Within r²SCAN, the W_{i} defect in GaAs (global-minimum configuration found for each charge state) is found to have a diagonal component of the isotropic elastic dipole tensor, P11 = P22 = P33 (charge state 0, positive for lattice expansion) of 3.6 eV.